PBEsol predicts that Ru (Fm-3m) (in tension along [211], other stresses relaxed) (remark: the same calculation in r2SCAN missed its lab check; in r2SCAN an instability sets in before the peak) has an ideal tensile strength (first peak of the true stress) of 49.1 GPa.

PBEsol on rescaled r²SCAN geometries gives C_i in orthorhombic TiSi2 (Cmcm, orthorhombic) (other low-energy C site, coordination shell 3 Si + 2 Ti, distance to nearest ideal Ti position 1.77 Å) (remark: not checked against measurements) a relative energy (above r2SCAN's most stable site, which has C next to 3 Si and 2 Ti; without zero-point energy) of 0.11 eV.

BEEF-vdW on rev-vdW-DF2 geometries gives an ordered monolayer of the phosphonic acid C6H2F5O3P (R-PO(OH)2 → RPO3H* + H*, R = pentafluorophenyl, H* on a surface anion) on HfO2(-111) (monoclinic, clean surface) (grafting density 2.29 molecules/nm², 1 per simulation cell) (remark: this kind of calculation missed its lab check; such changes were mostly too negative; protons moved, so the layer isn't quite the equation's product) a change in work function on coating (the step in the vacuum level, with no band bending) of 0.06 eV.

r²SCAN gives wurtzite CdSe, space group P6₃mc (No. 186), doped with Ga at 2.78% of the Cd sites (4.9×10^20 cm^-3) (periodic impurity array (q = 0), undoped r2SCAN+rVV10 latt. params., w/o SOC) (remark: the same calculation in HSE06 missed its lab check) a calculated change in the band gap on doping (between the host-like band edges) of -0.083 eV.

B2GP-PLYP-D3(BJ)//ωB97X-D3(BJ) predicts that the gas-phase dissociative electron attachment e⁻ + Y(OH)(OEt)2 → Y(OEt)2⁻ + OH (remark: not checked against measurements) has a thermochemical threshold energy at 0 K of 4.46 eV.

HSE06 gives the Sb_Si–Te_Si complex in diamond cubic Si (N↑ − N↓ equivalent to 1 μB at q = +2 and 0 μB at q = +1) (remark: it has rearranged away from the named sites; the pair isn't bound at some charges; one vibration describes it poorly; such values missed their lab check) a Huang Rhys factor (charge +2, from the geometry of charge +1) of 65, an effective phonon energy (charge +2, along the +2/+1 configuration coordinate) of 8 meV, a Huang Rhys factor (charge +1, from the geometry of charge +2) of 30 and an effective phonon energy (charge +1, along the +2/+1 configuration coordinate) of 10 meV.

r²SCAN predicts that an O atom (bonded to 1 In, 1 Ga and 1 Zn at 1.80 to 2.14 Å) in amorphous oxide with a metal composition of In:Ga:Zn = 1:2:1 (pristine, quenched model 8) (remark: such values missed their lab check; a learned potential made the glass) has a quadrupole coupling C_Q of ¹⁷O of 5.35 MHz and a field-gradient asymmetry η of 0.52.

LAK on r²SCAN geometries predicts that an O atom (bonded to 4 Ga; 2.99 Å from the defect) at interstitial H (charge +1; as a hydroxyl; nearest metals Ga at 2.3 Å, Ga at 2.6 Å, Ga at 2.7 Å, Ga at 2.7 Å and Ga at 2.9 Å) in amorphous Ga2O3 (a-Ga2O3) (remark: such values missed their lab check; a learned potential made the glass) has a quadrupole coupling C_Q of ¹⁷O of -2.30 MHz.

HSE06-D3(BJ) on r²SCAN+rVV10 geometries gives a bilayer of α-In2Se3-type Al2Te3 (fourfold side down) in AbBcA BcCaB stacking (sites labeled bottom to top, uppercase for anions and lowercase for cations) (remark: not checked against measurements; rough, as the gap is nearly or fully closed) an electrostatic potential step (vacuum above minus below) of -2842.8 mV.

HSE06 predicts that the Be_Ga–F_i complex in wurtzite GaN (charge -1, spin 1/2, about Cs symmetry, nucleus: Ga with 4 N at 1.87 to 1.96 Å, 1.87 Å from the atom with the most spin) (remark: the isotropic part lacks core polarization) has a principal ⁶⁹Ga hyperfine value (smallest in size) of -99.1 MHz, a principal ⁶⁹Ga hyperfine value (middle in size) of -102 MHz and a principal ⁶⁹Ga hyperfine value (largest in size) of -104 MHz.

PBE0-D3(BJ) on r²SCAN+rVV10 geometries gives one He atom in non-crystalline CaMgSi2O6 (remark: not checked against measurements; a learned potential made the glass; in some cells what the saddle joins is unconfirmed, or the barrier is only a lower bound for its path) a barrier to permeation (highest point of the easiest path through the glass, relative to the free gas, median over 5 cells) of 0.86 eV and a barrier to diffusion (highest point of the easiest path through the glass, relative to the lowest site, median over 5 cells) of 0.82 eV.

r²SCAN+rVV10 predicts that the reaction O-H* + O-In(NMe2)2* → (O)2In(NMe2)* + HNMe2 (later ligand exchange; following O-H* + In(NMe2)3 → O-In(NMe2)2* + HNMe2; the grafted In is bonded to two O of the surface) on hydroxylated bixbyite In2O3(111), with 3.4 bridging OH per nm² (1.78 nm² cell) (remark: not checked against measurements; other bonds change too) has a reaction energy (to the separated products) of 2.18 eV and a desorption energy of the gaseous product of 2.18 eV.

rev-vdW-DF2//r²SCAN+rVV10 predicts that the removal of one surface atom as GeBr(g) on partially Br-substituted Ge(110):H (one H per top Ge atom, 2.2 H nm⁻² exchanged for Br) (1.36 nm² surface cell) (remark: not checked against measurements; an upper bound) has a removal energy (at the easiest site found, with any ligands taken from the surface) of 3.85 eV.

r²SCAN gives an O atom (of a hydroxyl; neighbours Ga at 1.93 Å (which has 4 O), Ga at 1.98 Å (5 O); H at 1.003 Å; 1.0 Å from the defect) at interstitial H (charge +1; as a hydroxyl; nearest metals Ga at 2.3 Å, Ga at 2.4 Å, Ga at 2.7 Å, Ga at 3.0 Å and Ga at 3.0 Å) in amorphous oxide with a metal composition of In:Ga:Zn = 1:4:1 (remark: such values missed their lab check; a learned potential made the glass) a quadrupole coupling C_Q of ¹⁷O of 5.03 MHz and a field-gradient asymmetry η of 0.52.

ωB97X-D3(BJ) predicts that gaseous Fe(C2Me2)(CO)4⁻ (doublet, in loosely held pieces, anion of: (2-butyne)tetracarbonyliron) has a shortest Fe-C distance of 1.771 Å.

RPBE predicts that C_i in hexagonal VSi2 (P6_222, hexagonal) (remark: not checked against measurements) has a formation energy relative to that of C's most stable site (extreme Si-rich limit, where a native defect costs no energy) of 0.84 eV.

r²SCAN gives a Ga atom (bonded to 4 O at 1.82 to 1.89 Å) (the lower in coupling of 2 such) in amorphous oxide with a metal composition of In:Ga:Zn = 2:3:1 (pristine, quenched model 7) (remark: such values missed their lab check; a learned potential made the glass) a quadrupole coupling C_Q of ⁷¹Ga of 15.4 MHz and a field-gradient asymmetry η of 0.73.

r²SCAN+rVV10 gives an unsupported 8-cation-layer (011) slab cleaved from ferroelectric o-Hf0.5Zr0.5O2 (Pca21) (polar c axis, alternating Hf/Zr planes, 1 × (O → NH) per 37 Å² surface cell on each side) (remark: not checked against measurements; it may have no barrier to the lower form; only metastable) an effective coordination number in cation layer 7 (counted from the polarization's positive face) of 6.5 and an effective coordination number in cation layer 8 (counted from the polarization's positive face) of 5.2.

harmonic transition-state theory on rev-vdW-DF2 gives the reaction Ir(EtCp)(cod)* → Ir(cod)* + (EtCp)* on Ir(211) (cod: 1,5-cyclooctadiene) (remark: this method missed its lab check on barriers; an adsorbate's ring lies on the surface, and has nearly left its metal) a log10 of the forward rate constant in s⁻¹ (200 °C) of 8.0, a log10 of the forward rate constant in s⁻¹ (300 °C) of 9.0 and a log10 of the forward rate constant in s⁻¹ (400 °C) of 9.7.

HSE06 on r²SCAN geometries gives the recoil ejection of P from the surface of clean (110) surface of InP (momentum imparted along the outward normal to P lying 0.01 Å below the uppermost atom and held to the surface by 3 P-In bonds, 1.47 nm² surface cell at 0 K) (remark: not checked against measurements) a frozen-atom removal energy (to take neutral P far away with every atom frozen) of 5.44 eV.

LAK with a full core hole on r²SCAN geometries gives an O atom (neighbours Ga at 1.89 Å (which has 5 O), Zn at 1.95 Å (4 O), In at 2.16 Å (6 O)) in amorphous InGaZnO4 (cooled at 3 K/ps) (defect-free, quenched sample 8, 1 eV broadening, energy scale calibrated to ZnO's measured peak) (remark: not checked against measurements; a learned potential made the glass) a peak cross-section of the O K-edge absorption (1st of 3 peaks) of 0.94 Mb, a peak cross-section of the O K-edge absorption (2nd of 3 peaks) of 0.87 Mb and a peak cross-section of the O K-edge absorption (3rd of 3 peaks) of 0.39 Mb.

RPBE ΔSCF on r²SCAN+rVV10 geometries gives a Cl atom (bonded to W; Cl-W 2.27 Å; one of 2 alike) of intact adsorbed WCl5 on Mo(110), with half a layer of O in threefold hollows (2×1) (coverage 0.89 per nm²) (remark: its lab check passed, but had no case like this; partly dissociated, with a bond stretched by over 18%; at best metastable, as a reacted form is lower; may include a change of magnetic state) a core-level Cl 2p3/2 binding energy (from the Fermi level, calibrated to one measured line) of 198.11 eV.

r²SCAN ΔSCF on r²SCAN+rVV10 geometries predicts that a Cl atom (in Cl3Si; bonded to Si; one of 3 alike) of reacted Si2Cl6 (split into Cl3Si (on Pt), Cl2Si (on Pt) and Cl (on Pt)) on clean Pt(111) (adsorbed at an areal density of 0.94/nm²) (remark: its lab check passed, but had no case like this; other products may be lower) has a core-level Cl 2p3/2 binding energy (from the Fermi level, calibrated to one measured line) of 198.73 eV.

HISS + transition-state theory with a kT/h prefactor gives missing N atom near the interface of a SiO2 film on GaN(1-100) (3.3 Å into the GaN from interface 1, total charge +1, reaction: the N vacancy + H2 → 2 H on its cations) (remark: one path at one site in one model; not checked against measurements) a log10 of the zero-point-corrected reverse rate per second (at 125 °C) of -4.9 and a log10 of the zero-point-corrected reverse rate per second (at 400 °C) of 2.6.

RPBE//rev-vdW-DF2 gives SiH3CH3* dissociation into SiH2CH3* and H* on the Si-terminated (112) surface of tetragonal WSi2 with 16.9 preadsorbed F atoms per nm² (surface cell area 1.24 nm²) (remark: the surface itself rearranges; the layer rearranges into a lower form than its reference; the layer has a lower arrangement that the search missed; counts from the reactant's rearranged layer; the top may be too high, as its layer is in a higher form than the reactant's; may include a further rebuilding of the surface; the reactant is unbound in this method, so this means little) an activation barrier from the adsorbed reactant of 2.37 eV.

HSE06 on r²SCAN geometries gives an O atom (bonded to 4 In; 2.80 Å from the defect) at an O vacancy (charge 0; the missing O was bonded to 3 In and 1 Zn; nearest metals In at 2.0 Å, In at 2.2 Å, In at 2.5 Å, Zn at 3.3 Å and In at 3.5 Å) in amorphous indium zinc oxide with an atomic In:Zn ratio of 5:1 (remark: such values missed their lab check; a learned potential made the glass; it may ionize in a larger cell) a quadrupole coupling C_Q of ¹⁷O of -2.17 MHz.

LAK on r²SCAN geometries predicts that an O atom (bonded to 1 Ga and 3 Zn; 3.42 Å from the defect) at an O vacancy (charge +2; the missing O was bonded to 4 Zn; nearest metals Zn at 2.4 Å, Zn at 2.5 Å, Zn at 2.7 Å, Zn at 2.8 Å and Zn at 3.2 Å) in amorphous gallium zinc oxide with an atomic Ga:Zn ratio of 1:2 (remark: such values missed their lab check; a learned potential made the glass) has a quadrupole coupling C_Q of ¹⁷O of 3.00 MHz.

harmonic transition-state theory on RPBE//rev-vdW-DF2 gives the reaction SiH3N(CH3)2* → N(CH3)2* + SiH3* on Si-terminated Mo3Si(110) precovered with 3.7 N(CH3)2 per nm² (surface cell area 1.35 nm²) (remark: the layer rearranges into a higher form than its reference, and a lower one may exist; the search may have missed a lower arrangement of the layer; any barrier to entering the layer is left out; may be too fast, as any rise to the separated fragments isn't counted) a log10 of the reaction probability per collision from the gas (300 °C, if the layer doesn't block it) of -22.3.

RPBE//rev-vdW-DF2 gives the reaction SiHCl3* → SiHCl2* + Cl* on Si-terminated tetragonal MoSi2(112) precovered with 3.6 (Cp) per nm² (surface cell area 1.65 nm²) (remark: the barrier may be too high, as the path starts above the reactants' lowest state; the layer rearranges into a higher form than its reference, and a lower one may exist; the search may have missed a lower arrangement of the layer; DFT didn't follow the whole path; the reactant is unbound in this method, so this means little) an activation barrier from the adsorbed reactant of 3.04 eV.

r²SCAN predicts that Ar trapped at a vacancy of Al in Ni2Al3 (P-3m1) (the lowest of the inequivalent Al sites, Ar next to 5 Al and 2 Ni, host Ni displaced off the lattice sites) has a vibrational energy ħω of Ar in the fixed host (lowest of three modes) of 15 meV, a vibrational energy ħω of Ar in the fixed host (middle of three modes) of 21 meV and a vibrational energy ħω of Ar in the fixed host (highest of three modes) of 25 meV.

optB86b-vdW on r²SCAN geometries gives Ag_i in orthorhombic Mo2C (Pbcn, orthorhombic) (remark: not checked against measurements) a solution energy (against bulk Ag) of 6.70 eV.

rev-vdW-DF2 gives the reaction Ti(CH3)Cl3* → Ti(CH3)Cl2* + Cl* on Al-terminated γ-TiAl(110) precovered with 8.8 Cl per nm² (surface cell area 1.37 nm²) (remark: this method missed its lab check on clean surfaces' barriers; the surface itself rearranges; counts from the reactant's rearranged layer; the top may be too high, as its layer is in a higher form than the reactant's; the search may have missed a lower arrangement of the layer; may include a further rebuilding of the surface; the layer is metastable; only an estimate, as no saddle converged; it binds differently on the clean surface) an energy of the transition state less that on the clean surface, both relative to the gas of 4.04 eV.